optB88-vdW on rev-vdW-DF2 geometries predicts that an ordered monolayer of the phosphonic acid C10H6F17O3P (R-PO(OH)2 → RPO3H* + H*, R = 1H,1H,2H,2H-perfluorodecyl, H* on a surface anion) on bare anatase TiO2(101) (2.58 molecules per nm², 1 per cell) (remark: this kind of calculation missed its lab check; such changes were mostly too negative) has a work function shift relative to the uncoated surface, from the vacuum potential step in the absence of band bending of 0.02 eV.
transition-state theory on optB88-vdW//r2SCAN+rVV10 (no better than guessing on published processes) gives the initial uptake of dicarbonyl(methylcyclopentadienyl)(nitrosyl)molybdenum with no inhibitor on bare Mo(110) versus β-Si3N4(0001) with 6.0 OH and 6.0 NH per nm² (precursor partial pressure 10 Pa) (remark: r2SCAN+rVV10 missed its lab check on sticking probabilities; first steps on ideal surfaces, not a film's selectivity; the slab has a lower form; this approach missed its lab check on selectivity; uptake on Mo(110) may be too high; uptake on hydroxylated Si3N4 may be too high) a log10 of the uptake rate on Mo(110) over that on hydroxylated Si3N4 at 150 °C of 12.9, a log10 of the uptake rate on Mo(110) over that on hydroxylated Si3N4 at 250 °C of 11.5 and a log10 of the uptake rate on Mo(110) over that on hydroxylated Si3N4 at 350 °C of 10.6.
r2SCAN+rVV10 gives Al in place of Hf paired with a vacancy of O at the 180° domain wall on (010) in polar orthorhombic (Pca21) Hf0.5Zr0.5O2 (with the tetragonal pattern reversed and the polar layers in register, which is locally Pbca, cations ordered in planes that alternate along c, charge +1, defect at (0, 0, 0) and (0.25, -0.25, 0.25) of the non-polar parent's cell, 3-fold O site, one defect per 53 Å² of wall, wall moving with oxygen crossing the cation plane) (remark: not checked against measurements; a lower path may be missing; uncorrected for its images' field, which can attract the wall) an activation energy for the domain wall to step through the defect (easier direction) of 0.804 eV, a harder-direction activation barrier for a domain-wall step across the defect of 0.965 eV, a largest overall uphill energy for the domain wall to get past the defect, easier of the two directions of 1.026 eV and a highest overall energy barrier for domain-wall motion past the defect in the harder direction of 1.027 eV.
scalar-relativistic PBE0 gives an isolated pair of neutral Cl and K atoms (lowest electronic state found, head-on collision, by centre-of-mass energy) (remark: not checked against measurements) a classical turning point at 1000 eV of 0.4531 Å and a classical turning point at 3000 eV of 0.2925 Å.
RPBE//rev-vdW-DF2 predicts that the reaction MoO(OH)Cl2* + H* → MoOCl2* + H2O* on Si-terminated tetragonal MoSi2(112) (remark: this method puts whole depositions too far uphill) has a ΔrE for separately adsorbed species of 0.63 eV.
RPBE on rescaled r2SCAN geometries gives a free-standing (001) nanofilm (thickness 0.64 nm) of Al3Ti (space group I4/mmm) (D022 structure, 3 atomic layers, both faces Al-terminated, 300 K, current along [010]) (remark: not checked against measurements) a ballistic electrical conductance per unit transverse length of 4.97 G₀/nm, a Sharvin conductance per unit cross section GSh/A of 0.592 ×10¹⁵ S/m², a conductance per unit cross section relative to bulk in the ballistic limit of 1.10 and a conductivity normalised by its bulk value at the same constant τ of 1.05.
r2SCAN molecular dynamics gives the recoil ejection of SiCl from the surface of H/Si(100)-(2×1) (1 H per dimer atom, then H → Cl at 6.8 nm⁻²) (single trajectory, recoil energy 9.526 eV, whole SiCl group kicked along the outward surface normal, 3 Si–Si bonds to the surface, group's Si atom 1.94 Å below the topmost atom, 1.18 nm² cell, 0 K) a change in potential energy ΔU at t = 120.21 fs of 7.16 eV and a change in potential energy ΔU at t = 153.44 fs of 7.28 eV.
rev-vdW-DF2 predicts that the formation of SiCl3* and an adsorbed bromine atom from SiBrCl3* on silicon-terminated C49-type TiSi2(021) (Miller indices for a < c < b) (remark: this method missed its lab check; the saddle is mainly another motion than the bond's breaking) has a forward activation barrier from the adsorbed reactant of 0.50 eV and an ETS relative to the gas-phase reactant of 0.12 eV.
r2SCAN+rVV10//rev-vdW-DF2 predicts that Nb(CH3)2Cl2_ads → Nb(CH3)2Cl_ads + Cl_ads on silicon-terminated NbSi2(10-12) (remark: the same calculation in rev-vdW-DF2 missed its lab check; the surface itself rearranges; the barrier may be far too high, as the path may not begin at the reactant's lowest pose) has a forward activation barrier from the adsorbed reactant of 0.79 eV.
LC-ωPBE-D3(BJ)/SMD//B3LYP-D4 predicts that the aqueous cleavage of the Si-N bond of Si(NH2)2F-N(SiH3)2 (a cluster model of silicon nitride) by water (helped by H3PO4) (3 further explicit waters, etchant at 1 mol/L, an alternative to the lowest path found, associative path) (remark: this method missed its lab check; ωB97M-V's Si-N barriers are far below those from measured etch rates) has a Gibbs free energy of activation ΔG‡ at 25 °C for the greatest climb from the reactants or any previously reached minimum of 46.0 kJ mol⁻¹.
rev-vdW-DF2 gives an ordered monolayer of the silanetriol C2H8O3Si (O-H* + R-Si(OH)3 → O-Si(OH)2R* + H2O, R = ethyl) on silanol-terminated (101) alpha-cristobalite SiO2 with 4.9 Q³ Si-OH sites per nm² (remark: this kind of calculation missed its lab check; the silanes aren't cross-linked) a preferred areal density based on per-molecule energy (2.45 versus 4.9) of 2.45 molecules/nm².
DFT-HSE06 gives N migration by the interstitial mechanism in zinc-blende SiGe (space group F-43m) (an ordered alloy, path: the lowest for long-range travel, charge -1) (remark: not checked against measurements) a migration barrier of 1.19 eV, a migration volume (positive if pressure raises the barrier) of -1.1 Å³, a strain derivative of the migration barrier for biaxial strain in the (001) plane (tensile positive), minimum over orientations of -96 meV/%, a strain derivative of the migration barrier for biaxial strain in the (001) plane (tensile positive), maximum over orientations of 215 meV/%, a (∂Em/∂ε)_min over orientations, uniaxial stress along [110], tension positive of -46 meV/% and a max. dE_m/dε over orientations (uniaxial stress ∥ [110], tensile ε > 0) of 180 meV/%.
PBEsol on HSE06 geometries predicts that an O vacancy in ZnO (charge +1, spin 1/2, about C3v symmetry, nucleus: O with 4 Zn at 1.94 to 1.99 Å, 1.94 Å from the atom with the most spin, mean of 3 alike) (remark: this charge is never the stable one) has a ¹⁷O Fermi contact term of -15.4 MHz, a ¹⁷O anisotropic HFCC A_aniso (A∥ = A_iso + 2A_aniso) of -3.58 MHz, a ¹⁷O quadrupolar coupling constant CQ of -0.78 MHz and a Voronoi spin population of the atom of 0.025 electrons.
DFT-PBEsol gives a 3-atom Sn cluster on Mo(110) (lowest form found, unreacted with the surface) (remark: the same calculation in r2SCAN+rVV10 missed its lab check) an Eb/n relative to isolated adatoms (positive = attractive) of 0.13 eV and a detachment energy of one atom to an isolated adatom of 0.16 eV.
HSE06 on r2SCAN geometries predicts that an In atom (bonded to 5 O at 1.98 to 2.29 Å) in amorphous In-Ga-Zn oxide (In:Ga:Zn = 2:2:1) (defect-free, quenched sample 7) (remark: such values missed their lab check, which had only other elements; a learned potential made the glass) has a nuclear quadrupole interaction constant C_Q(¹¹⁵In) of -243 MHz.
LC-ωPBE-D3(BJ)/SMD//B3LYP-D4 predicts that the aqueous cleavage of the Si-C bond of Si(OH)3-C2H5 (a cluster model of a low-k film, as made or after a plasma) by HF (associative pathway, 3 additional explicit waters, etchant concentration 1 mol/L) (remark: this method missed its lab check) has a Gibbs free energy of activation ΔG‡ at 25 °C for the greatest climb from the reactants or any previously reached minimum of 165.6 kJ mol⁻¹ and a log₁₀(k_TST/s⁻¹) per bond (25 °C, [etchant] = 1 M) of -16.2.